formula	space group	case	method	remark	result
MnFe₃Co₃Pt	#25	ε_biax = +2.4% in the (010) plane, all other strains zero	DFT-r2SCAN	-	near-Fermi-level density of states (DOS, window half-width ≈ 0.2 eV) 0.583 states/eV per atom; electron spin polarization in an energy window around EF -53.18 %; largest local spin magnetic moment μ_spin 3.542 Bohr magnetons; strain energy Es 18.37 meV per atom; mean in-plane stress σ∥ (positive = tensile) 9.159 GPa
AgCo₃Al₄	#123	-	WC	-	near-Fermi-level density of states (DOS, window half-width ≈ 0.2 eV) 0.487 states/eV per atom
TiNbRu₂Co₂	#44	-	OFR2	-	near-Fermi-level density of states (DOS, window half-width ≈ 0.2 eV) 1.240 states/eV per atom
CoNiAl₂	#225	-	PET-OMat-S (machine-learned potential)	-	volume per atom 12 Å^3/atom
PbHgSe₂	#62	-	DFT (LDA)	doubtful: it includes the strain energy of another functional's geometry	formation energy per atom -0.3 eV atom⁻¹
Cs2HgSnS4	C2	-	MACE-MPA-0 (machine-learned potential)	-	volume per atom 34 Å^3/atom
GdAgOSe	P4/nmm	+1.5% biaxial strain in the (001) plane	DFT-PBEsol	-	out-of-plane strain ε⊥ for the (001) orientation -1.676 %
IrCo₆Ni₅	#65	-	DFT-HSE06	-	near-Fermi-level density of states (DOS, window half-width ≈ 0.4 eV) 0.409 states/eV per atom; electron spin polarization in an energy window around EF -45.61 %; largest local spin magnetic moment μ_spin 2.180 Bohr magnetons
Nb₃Ir	#223	(111)-plane biaxial strain: +2.4%	MACE-MPA-0 (machine-learned potential)	-	strain energy Es 18.55 meV per atom; mean in-plane stress σ∥ (positive = tensile) 6.993 GPa
BeHg4Te5	I-4	+2.4% biaxial strain in the (001) plane	DFT-r2SCAN	-	out-of-plane strain ε⊥ for the (001) orientation -3.020 %
Hg8Ge	I4/mmm	-	r2SCAN+rVV10+SOC	-	formation energy per atom 0.1 eV atom⁻¹
Al4GaN5	I-4	-	DFT-PBEsol	-	lowest Γ-point phonon frequency excluding acoustic modes (imaginary reported as negative) 246.0 cm^-1
KBiSSe	R3m	R3m order with 50% unlike pairs	WC	doubtful: it includes the strain energy of another functional's geometry	energy relative to the R3m ordering with 33% unlike pairs 1.873 meV per atom
KCdCO₃H	#187	-	DFT (LDA)	doubtful	direction-averaged hole mass mh (harmonic mean) 1.339 m₀
Pt2Ni3B2	C2/m	-	DFT-r2SCAN	-	volume per atom 10 Å^3/atom
BaLaFeAsO6	Cm	-	DFT-PBEsol	-	near-Fermi-level density of states (DOS, window half-width ≈ 0.2 eV) 0.397 states/eV per atom; electron spin polarization in an energy window around EF -94.93 %; largest local spin magnetic moment μ_spin 3.558 Bohr magnetons